First-principles data

We ran r²SCAN+rVV10 with HSE06 band edges on Fd-3m LaPt2(111) on P-3m1 BaMg2Bi2(0001) (remark: this method failed a lab check: a barrier's change between two metals on one substrate) and found that its barrier height ΦBn is 0.55 eV.

When an Al₃Ca gate electrode on amorphous alumina is calculated with r2SCAN (remark: a learned potential made the glass; this method failed a lab check: effective work function on HfO₂), the effective gate work function φm,eff is 3.395 eV.

When Hf2Pd on H-terminated diamond(001) is calculated with r2SCAN, the specific interfacial energy is 1.48 J m-2.

When the C15 YPt₂(100)/hexagonal lanthanum fluoride selenide (10-10) interface is calculated with r²SCAN+rVV10 (remark: this method failed a lab check: work of separation), the work of separation (WoS) is 1.37 J m-2.

When titanium aluminide (101) deposited on aluminum fluoride (01−12) (rhombohedral trifluoride type) is calculated with r²SCAN+rVV10 with HSE06 band edges, the barrier height ΦBn is 2.36 eV.

We ran a dielectric-dependent hybrid + SOC on the strontium stannate/Ba₀.₅Pb₀.₅Zr₀.₂₅Ti₀.₇₅O₃ interface on a (001) Ba₀.₅Pb₀.₅Zr₀.₂₅Ti₀.₇₅O₃ substrate and found that its Ev(first layer) - Ev(second layer) is -1.295 eV, its calculated energy gap of the first layer is 4.421 eV and its calculated energy gap of the second layer is 2.751 eV.

When platinum dialuminide on an AlGaAs₂(001) substrate is calculated with r2SCAN, the specific interfacial energy is 0.88 J m-2.

We ran r²SCAN+rVV10 with HSE06 band edges on palmierite-type Ba₃P₂O₈(01-15) with an α-CdP₂(100) overlayer and found that its Ev(film) - Ev(substrate) is 3.02 eV and its Ec(film) - Ec(substrate) is -1.92 eV.